Computed values

Formula  Symmetry  Case  Functional  Result  experiment
Hf2Ga  I4/mcm  -  PBEsol  bulk modulus 128 GPa  -
wurtzite ZnS  P63mc  -3% biaxial strain parallel to (0001), zero out-of-plane strain  PBE  theoretical band gap 2.46 eV  unstrained ZnS (2H, P63mc): band gap = 3.91 eV (2 K, gap at Gamma)